Calculated properties

| Compound | Case | Theory | Result |
|---|---|---|---|
| [RuOF3(OH)(H2O)] species in an aqueous medium | distorted octahedral, singlet | B3LYP-D4/C-PCM with no outer waters | O–H bond length for the most positively charged H 0.973 angstrom; ZPE correction 130.0 kJ/mol; ruthenium coordination number (CN) 6 |
| [Cu(C4H2O4)(H2O)3] species in an aqueous medium | square pyramidal, doublet, ligand bound by 2 carboxyl O; ligand, in any protonation state: maleate | B3LYP-D4/C-PCM with no outer waters | O–H bond length for the most positively charged H 0.972 angstrom; ZPE correction 350.3 kJ/mol; copper coordination number (CN) 5 |
| [B(C6H6O7)(OH)(H2O)] species in an aqueous medium | tetrahedral, singlet, ligand bound by 1 alcohol O and 1 carboxyl O, protonated at carboxyl O ×2; ligand, in any protonation state: citrate | B3LYP-D4/C-PCM with no outer waters | O–H bond length for the most positively charged H 0.974 angstrom; ZPE correction 463.7 kJ/mol; boron coordination number (CN) 4 |
| aqueous [Co(C2H6O2)(H2O)4]²⁺ | octahedral, quartet, ligand bound by 2 alcohol OH, protonated at coordinated alcohol O ×2; ligand, in any protonation state: ethylene glycol | B3LYP-D4/C-PCM with no outer waters | O–H bond length for the most positively charged H 0.971 angstrom; ZPE correction 488.8 kJ/mol; cobalt coordination number (CN) 6 |
| [TaF2(OH)3(H2O)] species in an aqueous medium | distorted octahedral, singlet | B3LYP-D4/C-PCM with no outer waters | O–H bond length for the most positively charged H 0.972 angstrom; ZPE correction 172.2 kJ/mol; tantalum coordination number (CN) 6 |
| [Al(C2HO4)(H2O)4]²⁺ dissolved in water | octahedral, singlet, ligand bound by 2 carboxyl O, protonated at carboxyl O; ligand, in any protonation state: oxalate | B3LYP-D4/C-PCM with no outer waters | O–H bond length for the most positively charged H 0.973 angstrom; ZPE correction 370.8 kJ/mol; aluminum coordination number (CN) 6 |
| aqueous [Ru(SO4)(OH)(H2O)4] | octahedral, doublet, ligand bound by 1 sulfuryl O; ligand, in any protonation state: sulfate | B3LYP-D4/C-PCM with no outer waters | O–H bond length for the most positively charged H 0.973 angstrom; ZPE correction 351.5 kJ/mol; ruthenium coordination number (CN) 6 |
| [Co(C2O4)2(H2O)2]2− in water | octahedral, quartet, ligand bound by 4 carboxyl O; ligand, in any protonation state: oxalate | B3LYP-D4/C-PCM with no outer waters | O–H bond length for the most positively charged H 0.971 angstrom; ZPE correction 263.0 kJ/mol; cobalt coordination number (CN) 6 |